Ga$_8$Ni$_3$Pd in No. 221
functional: r2SCAN meta-GGA
ρ$_{calc}$: 7.534 g cm⁻³
average distance from each atom to its closest neighbor: 2.453 angstrom
cell parameter a: 5.700 angstrom
average distance from the Ga site to its 10 nearest neighbors: 2.698 angstrom

BaMgOS in No. 186
functional: r2SCAN meta-GGA
ρ$_{calc}$: 3.852 g cm⁻³
average distance from each atom to its closest neighbor: 2.218 angstrom
cell parameter a: 4.122 angstrom
unit cell dimension c: 12.29 angstrom
d$_{avg}$ (Mg site to first-shell neighbours): 1.898 angstrom

CuAgCoBr4 in I-4
functional: HSE06 hybrid DFT
ρ$_{calc}$: 4.429 g cm⁻³
average distance from each atom to its closest neighbor: 2.479 angstrom
cell parameter a: 6.104 angstrom
unit cell dimension c: 11.07 angstrom
mean Cu–neighbor distance (4 nearest neighbors): 2.482 angstrom
mean Ag–neighbor distance (4 nearest neighbors): 2.723 angstrom

Sc$_2$Te in No. 129
functional: DFT (PBEsol)
ρ$_{calc}$: 4.918 g cm⁻³
average distance from each atom to its closest neighbor: 2.912 angstrom
cell parameter a: 3.916 angstrom
unit cell dimension c: 9.579 angstrom
average distance from the Te site to its 6 nearest neighbors: 2.975 angstrom

Fe$_3$Hf$_2$Ru$_3$Si$_3$Ti in No. 44
functional: r2SCAN meta-GGA
ρ$_{calc}$: 10.06 g cm⁻³
average distance from each atom to its closest neighbor: 2.541 angstrom
cell parameter a: 4.208 angstrom
cell length b: 12.63 angstrom
unit cell dimension c: 5.961 angstrom
d$_{avg}$ (Si site to first-shell neighbours): 2.713 angstrom

K2TeO4 in I4/mmm
functional: r2SCAN meta-GGA
ρ$_{calc}$: 4.299 g cm⁻³
average distance from each atom to its closest neighbor: 2.131 angstrom
cell parameter a: 3.959 angstrom
unit cell dimension c: 13.30 angstrom
average distance from the K site to its 9 nearest neighbors: 2.830 angstrom

WAuSe4 in P2/m
functional: r2SCAN meta-GGA
ρ$_{calc}$: 8.014 g cm⁻³
average distance from each atom to its closest neighbor: 2.517 angstrom
cell parameter a: 5.550 angstrom
cell length b: 3.517 angstrom
unit cell dimension c: 7.396 angstrom
β (conventional cell): 90.75 deg

AgPt$_2$Y$_2$ in No. 71
functional: r2SCAN meta-GGA
ρ$_{calc}$: 10.56 g cm⁻³
average distance from each atom to its closest neighbor: 2.772 angstrom
cell parameter a: 4.404 angstrom
cell length b: 5.999 angstrom
unit cell dimension c: 8.045 angstrom
average distance from the Ag site to its 4 nearest neighbors: 2.765 angstrom

CdInLaSr in No. 216
functional: r2SCAN meta-GGA
ρ$_{calc}$: 5.920 g cm⁻³
average distance from each atom to its closest neighbor: 3.457 angstrom
cell parameter a: 7.985 angstrom
average distance from the Cd site to its 8 nearest neighbors: 3.457 angstrom

AsBi4P in Cm
functional: r2SCAN+D3(BJ)
ρ$_{calc}$: 8.418 g cm⁻³
average distance from each atom to its closest neighbor: 2.749 angstrom
cell parameter a: 11.84 angstrom
cell length b: 4.169 angstrom
unit cell dimension c: 8.360 angstrom
β (conventional cell): 115.7 deg

ScTlGeI6 in P312
functional: r2SCAN meta-GGA
ρ$_{calc}$: 4.760 g cm⁻³
average distance from each atom to its closest neighbor: 2.976 angstrom
cell parameter a: 7.607 angstrom
unit cell dimension c: 7.542 angstrom
average distance from the I site to its 2 nearest neighbors: 2.947 angstrom

ordered K$_{0.5}$Li$_{0.5}$BeSb in No. 164
functional: r2SCAN meta-GGA
ρ$_{calc}$: 3.849 g cm⁻³
average distance from each atom to its closest neighbor: 2.703 angstrom
cell parameter a: 4.200 angstrom
unit cell dimension c: 8.688 angstrom
average distance from the Sb site to its 3 nearest neighbors: 2.495 angstrom

AgLaSrY in No. 99
functional: DFT (PBEsol)
ρ$_{calc}$: 5.601 g cm⁻³
average distance from each atom to its closest neighbor: 3.251 angstrom
cell parameter a: 3.703 angstrom
unit cell dimension c: 9.154 angstrom
average distance from the Sr site to its 13 nearest neighbors: 3.696 angstrom

AsAu$_3$KNa$_2$Sb in No. 160
functional: HSE06 hybrid DFT
ρ$_{calc}$: 6.998 g cm⁻³
average distance from each atom to its closest neighbor: 2.846 angstrom
cell parameter a: 5.925 angstrom
unit cell dimension c: 20.43 angstrom
mean As–neighbor distance (3 nearest neighbors): 2.519 angstrom
mean Sb–neighbor distance (3 nearest neighbors): 2.690 angstrom

Pb$_3$S$_6$Sn$_2$Zn in No. 12
functional: DFT (PBEsol)
ρ$_{calc}$: 6.568 g cm⁻³
average distance from each atom to its closest neighbor: 2.627 angstrom
cell parameter a: 17.84 angstrom
cell length b: 4.086 angstrom
unit cell dimension c: 8.155 angstrom
β (conventional cell): 108.2 deg

PtRh$_3$ in No. 221
functional: r2SCAN meta-GGA
remark: doubtful: two programs disagree under PBEsol
ρ$_{calc}$: 14.84 g cm⁻³